Calculated properties

- Er2NiAs2 [P63/mmc], (0001) surface, ending in NiAs over Er and, on the other side, ending in Er over As: r²SCAN average surface energy of the two slab faces 2.04 J/m², mean tensile surface stress averaged over in-plane directions 2.1 N/m
- La₁₀Se₁₉ [No. 86], Se-site Sb, 8g site at (0.07, 0.61, 0.75), under growth conditions most favorable to the defect: r2SCAN+rVV10 with HSE06 band edges formation energy (charge -1, Fermi level at VBM) 1.17 eV
- CaO₈TeZr₂ [No. 65], Te-site Sb: r2SCAN with HSE06 band edges (remark: further charges may be stable) ZPL energy for electron capture by the 0 charge state 3.00 eV, relaxation energy E_rel (electron capture, initial charge 0) 1.34 eV, average vibrational quantum for electron capture by a centre of charge 0 48 meV, lower limit on the Huang–Rhys factor for electron capture by a center of charge 0 27.6, classical barrier for electron capture by multiphonon emission at a center of charge 0 0.51 eV, peak emission energy E_em for electron capture at charge 0 (if radiative) 1.66 eV
- Ga₃Ti₅ [No. 193], (0001) surface plane, Ti₃Ga₃ termination above 2 Ti: r²SCAN work function φ 4.36 eV